Calculated properties

a shorted capacitor of wurtzite Al0.75Sc0.25N (0001) between Ni(111) electrodes (8 cation planes thick, ordered alloy with zigzag chains of the rarer cation, fcc Ni strained to fit the film, abrupt single-domain model) was studied in PBEsol with a finer k-mesh on r2SCAN+rVV10 geometries (remark: the same calculation in r2SCAN+rVV10 missed its lab check; includes any change in the interface's bonding), where its ferroelectric modulation of the electron barrier height (polarisation away from minus towards the electrode) equals -0.28 eV.
Within spin-polarized r2SCAN+rVV10 on geometries relaxed without spin, a KNbO3(001) thin-film capacitor (polar tetragonal P4mm phase) with TiC(001) electrodes at zero bias (short circuit) (16 cation planes thick, ending in NbO2 below and KO above, rock-salt TiC strained to fit the film, abrupt single-domain model, at the bottom electrode) (remark: the same calculation in r2SCAN+rVV10 missed its lab check; the electrode is strained by up to 8.1%; sensitive to the k-mesh; carriers spilled into the film in r2SCAN+rVV10, so barriers and fields reflect a pinned band edge, not the interface; includes any change in the interface's bonding) is found to have a ferroelectric modulation of the electron barrier height (polarisation away from minus towards the electrode) of 0.58 eV.
a short-circuited Pt(111)/wurtzite Al0.67Sc0.33N(0001)/Pt(111) capacitor (8 cation planes thick, ordered alloy with zigzag chains of the rarer cation, fcc Pt strained to fit the film, single domain, with 1 N added for each outermost cation at its top interface, at the bottom electrode) was studied in r2SCAN+rVV10 (remark: this method missed its lab check; an interface reacted; includes any change in the interface's bonding), where its ferroelectric modulation of the electron barrier height (polarisation away from minus towards the electrode) equals -0.36 eV, its Δφ_Bn on switching P from pointing toward the electrode to pointing away from it, scaled to the thick-film limit equals -0.37 eV and its λ_eff equals -0.015 angstrom.
Within TASK on r2SCAN+rVV10 geometries, tetragonal (P4mm) BaTiO3(001) sandwiched between SrO-terminated SrRuO3(001) electrodes under short-circuit conditions (17 cation planes thick, ending in TiO2, cubic perovskite SrRuO3 strained to fit the film, abrupt single-domain model, with Hf in place of all the outermost cations at its top interface, at the top electrode) (remark: the same calculation in r2SCAN+rVV10 missed its lab check; includes any change in the interface's bonding) is found to have a ferroelectric modulation of the electron barrier height (polarisation away from minus towards the electrode) of 0.70 eV.
Within r2SCAN+rVV10, a shorted capacitor of polar (Pca21) ZrO2 (001) between Ti-ended TiN(111) electrodes (8 cation planes thick, rock-salt TiN strained to fit the film, abrupt single-domain model, polarization counted from cubic fluorite) (remark: this method missed its lab check; a band edge is near the Fermi level in r2SCAN+rVV10, so carriers may spill into the film; includes any change in the interface's bonding) is found to have a ferroelectric modulation of the electron barrier height (polarisation away from minus towards the electrode) of 0.62 eV, a Δφ_Bn on switching P from pointing toward the electrode to pointing away from it, scaled to the thick-film limit of 0.76 eV and a λ_eff of 0.062 angstrom.
Within r2SCAN+rVV10, a shorted FeCAP made of (111)-oriented Pca21 Hf0.5Zr0.5O2 and Ru(0001) electrodes (6 cation planes thick, ordered alloy, hcp Ru strained to fit the film, abrupt single-domain model, polarization counted from cubic fluorite, with Nb in place of all the outermost cations and 1/2 O added for each outermost cation at its top interface, at the bottom electrode) (remark: this method missed its lab check; includes any change in the interface's bonding) is found to have a ferroelectric modulation of the electron barrier height (polarisation away from minus towards the electrode) of -0.10 eV, a Δφ_Bn on switching P from pointing toward the electrode to pointing away from it, scaled to the thick-film limit of -0.09 eV and a λ_eff of -0.013 angstrom.
a hexagonal wurtzite Al0.67Sc0.33N(0001) slab between the Ti-terminated (111) surfaces of two TiN electrodes shorted together (8 cation planes thick, ordered alloy with zigzag chains of the rarer cation, at -2% biaxial strain, rock-salt TiN strained to fit the film, abrupt single-domain model) was studied in RPBE on r2SCAN+rVV10 geometries (remark: the same calculation in r2SCAN+rVV10 missed its lab check; the electrode is strained by up to 7.5%; includes any change in the interface's bonding), where its ferroelectric modulation of the electron barrier height (polarisation away from minus towards the electrode) equals -1.12 eV.
a shorted capacitor of polar (Pca21) HfO2 (001) between Si-ended MoSi2(001) electrodes (8 cation planes thick, tetragonal MoSi2 strained to fit the film, abrupt single-domain model, polarization counted from cubic fluorite) was studied in PBEsol on r2SCAN+rVV10 geometries (remark: the same calculation in r2SCAN+rVV10 missed its lab check; includes any change in the interface's bonding), where its ferroelectric modulation of the electron barrier height (polarisation away from minus towards the electrode) equals -0.63 eV.
Within r2SCAN+rVV10, a shorted capacitor of wurtzite Al0.67Sc0.33N (0001) between Mo(110) electrodes (8 cation planes thick, ordered alloy with zigzag chains of the rarer cation, bcc Mo strained to fit the film, abrupt single-domain model) (remark: this method missed its lab check; includes any change in the interface's bonding) is found to have a ferroelectric modulation of the electron barrier height (polarisation away from minus towards the electrode) of -0.37 eV, a Δφ_Bn on switching P from pointing toward the electrode to pointing away from it, scaled to the thick-film limit of -0.36 eV and a λ_eff of -0.015 angstrom.
a shorted capacitor of polar (Pca21) Hf0.5Zr0.5O2 (001) between Mo(110) electrodes (8 cation planes thick, ordered alloy, bcc Mo strained to fit the film, abrupt single-domain model, polarization counted from cubic fluorite, with 1/2 O removed for each outermost cation at its top interface, at the top electrode) was studied in TASK on r2SCAN+rVV10 geometries (remark: the same calculation in r2SCAN+rVV10 missed its lab check; includes any change in the interface's bonding), where its ferroelectric modulation of the electron barrier height (polarisation away from minus towards the electrode) equals 0.57 eV.
a hexagonal wurtzite AlN(0001) slab between the O-terminated (101) surfaces of two IrO2 electrodes shorted together (thickness: 8 cation planes, electrodes: IrO2 (rutile) strained to the film, domain state: single) was studied in r2SCAN+rVV10 (remark: this method missed its lab check; an electrode reconstructed; an interface reacted; includes any change in the interface's bonding), where its ferroelectric modulation of the electron barrier height (polarisation away from minus towards the electrode) equals 0.41 eV, its Δφ_Bn on switching P from pointing toward the electrode to pointing away from it, scaled to the thick-film limit equals 0.42 eV and its λ_eff equals 0.014 angstrom.
a hexagonal wurtzite Al0.75Y0.25N(0001) slab between the N-terminated (111) surfaces of two TaN electrodes shorted together (monodomain ordered-alloy ferroelectric (zigzag minority-cation chains) 8 cation layers thick, B1 TaN constrained to its in-plane lattice, abrupt interfaces) was studied in PBEsol on r2SCAN+rVV10 geometries (remark: the same calculation in r2SCAN+rVV10 missed its lab check; the electrode is strained by up to 7.8%; an electrode reconstructed; includes any change in the interface's bonding), where its ferroelectric modulation of the electron barrier height (polarisation away from minus towards the electrode) equals -0.26 eV.
a short-circuited capacitor of tetragonal P4mm KNbO3(001) with Ni-terminated NiAl(001) electrodes (thickness 17 cation planes, terminated by KO, NiAl in the CsCl structure strained to match the ferroelectric, abrupt junctions, single-domain state) was studied in r2SCAN+rVV10 (remark: this method missed its lab check; a band edge is near the Fermi level in r2SCAN+rVV10, so carriers may spill into the film; includes any change in the interface's bonding), where its ferroelectric modulation of the electron barrier height (polarisation away from minus towards the electrode) equals 0.89 eV, its Δφ_Bn on switching P from pointing toward the electrode to pointing away from it, scaled to the thick-film limit equals 1.38 eV and its λ_eff equals 0.161 angstrom.
Within spin-polarized r2SCAN+rVV10 on geometries relaxed without spin, a zero-bias junction of FE Hf0.5Zr0.5O2(001) (Pca2_1) with Hf-terminated HfN(111) on both sides (thickness: 8 cation planes, alloy: ordered, electrodes: HfN (B1) strained to the film, model: abrupt single-domain, P reference: cubic fluorite) (remark: the same calculation in r2SCAN+rVV10 missed its lab check; the electrode is strained by up to 5.3%; includes any change in the interface's bonding) is found to have a ferroelectric modulation of the electron barrier height (polarisation away from minus towards the electrode) of 0.33 eV.
Within RPBE on r2SCAN+rVV10 geometries, a short-circuited Nb(110)/wurtzite Al0.67Sc0.33N(0001)/Nb(110) capacitor (8-cation-layer monodomain film, minority cations ordered in zigzag chains, sharp interfaces, bcc Nb electrodes strained to the film lattice) (remark: the same calculation in r2SCAN+rVV10 missed its lab check; the electrode is strained by up to 5.1%; includes any change in the interface's bonding) is found to have a ferroelectric modulation of the electron barrier height (polarisation away from minus towards the electrode) of -0.09 eV.
Within r2SCAN+rVV10, a shorted FeCAP made of (001)-oriented Pca21 Hf0.5Zr0.5O2 and W(110) electrodes (8 cation planes thick, ordered alloy, bcc W strained to fit the film, abrupt single-domain model, polarization counted from cubic fluorite, with 1/2 O added and 1/2 H added for each outermost cation at its top interface, at the top electrode) (remark: this method missed its lab check; includes any change in the interface's bonding) is found to have a ferroelectric modulation of the electron barrier height (polarisation away from minus towards the electrode) of 0.06 eV, a Δφ_Bn on switching P from pointing toward the electrode to pointing away from it, scaled to the thick-film limit of 0.05 eV and a λ_eff of 0.004 angstrom.
Within r2SCAN+rVV10, a shorted capacitor of wurtzite Al0.67Sc0.33N (0001) between Al(111) electrodes (8 cation planes thick, ordered alloy with zigzag chains of the rarer cation, fcc Al strained to fit the film, abrupt single-domain model, with 1/3 N removed for each outermost cation at its top interface, at the top electrode) (remark: this method missed its lab check; an electrode reconstructed; includes any change in the interface's bonding) is found to have a ferroelectric modulation of the electron barrier height (polarisation away from minus towards the electrode) of 0.25 eV, a Δφ_Bn on switching P from pointing toward the electrode to pointing away from it, scaled to the thick-film limit of 0.25 eV and a λ_eff of 0.010 angstrom.
Within RPBE on r2SCAN+rVV10 geometries, a short-circuited CoSi2(111)/HfO2(111)/CoSi2(111) capacitor with a ferroelectric Pca2_1 film and Si-terminated electrodes (6 cation layers, fluorite (C1) CoSi2 pseudomorphic to the film, single ferroelectric domain, abrupt junctions, P relative to centrosymmetric cubic fluorite) (remark: the same calculation in r2SCAN+rVV10 missed its lab check; the electrode is strained by up to 5.3%; includes any change in the interface's bonding) is found to have a ferroelectric modulation of the electron barrier height (polarisation away from minus towards the electrode) of -0.28 eV.
a shorted FeCAP made of (001)-oriented Pca21 Hf0.5Zr0.5O2 and Re(0001) electrodes (8-cation-layer ordered-alloy film, hcp Re coherently strained to it, single domain, atomically abrupt interfaces, cubic fluorite as the polarization reference) was studied in RPBE on r2SCAN+rVV10 geometries (remark: the same calculation in r2SCAN+rVV10 missed its lab check; the electrode is strained by up to 5.5%; includes any change in the interface's bonding), where its ferroelectric modulation of the electron barrier height (polarisation away from minus towards the electrode) equals -0.56 eV.
a shorted capacitor of tetragonal (P4mm) PbTiO3 (001) between Pt(001) electrodes (13 cation planes thick, ending in PbO, fcc Pt strained to fit the film, abrupt single-domain model) was studied in PBEsol on r2SCAN+rVV10 geometries (remark: the same calculation in r2SCAN+rVV10 missed its lab check; includes any change in the interface's bonding), where its ferroelectric modulation of the electron barrier height (polarisation away from minus towards the electrode) equals 0.32 eV.
Within PBEsol on r2SCAN+rVV10 geometries, a short-circuited RuAl(110)/ZrO2(001)/RuAl(110) capacitor with a ferroelectric Pca2_1 film (8-cation-layer monodomain film, abrupt interfaces, CsCl-type RuAl electrodes strained to match, cubic fluorite as the polarization reference) (remark: the same calculation in r2SCAN+rVV10 missed its lab check; includes any change in the interface's bonding) is found to have a ferroelectric modulation of the electron barrier height (polarisation away from minus towards the electrode) of -0.17 eV.
Within TASK on r2SCAN+rVV10 geometries, a polar tetragonal (P4mm) BaTiO3(001) slab between the (001) faces of two short-circuited platinum electrodes (thickness 17 cation planes, terminated by BaO, in-plane biaxial strain -1%, face-centered cubic platinum strained to match the ferroelectric, abrupt junctions, single-domain state) (remark: the same calculation in r2SCAN+rVV10 missed its lab check; includes any change in the interface's bonding) is found to have a ferroelectric modulation of the electron barrier height (polarisation away from minus towards the electrode) of -0.50 eV.
Within LDA on r2SCAN+rVV10 geometries, a PbTiO3(001) thin-film capacitor (polar tetragonal P4mm phase) with TiN(001) electrodes at zero bias (short circuit) (16 cation planes thick, ending in TiO2 below and PbO above, rock-salt TiN strained to fit the film, abrupt single-domain model, at the bottom electrode) (remark: the same calculation in r2SCAN+rVV10 missed its lab check; the electrode is strained by up to 8.1%; sensitive to the k-mesh; carriers spilled into the film in r2SCAN+rVV10, so barriers and fields reflect a pinned band edge, not the interface; includes any change in the interface's bonding) is found to have a ferroelectric modulation of the electron barrier height (polarisation away from minus towards the electrode) of 0.30 eV.
a hexagonal wurtzite AlN(0001) slab between the Ti-terminated (111) surfaces of two TiN electrodes shorted together (10-cation-layer monodomain film, abrupt interfaces, NaCl-type TiN strained to match) was studied in TASK on r2SCAN+rVV10 geometries (remark: the same calculation in r2SCAN+rVV10 missed its lab check; sensitive to spin; includes any change in the interface's bonding), where its ferroelectric modulation of the electron barrier height (polarisation away from minus towards the electrode) equals -0.57 eV.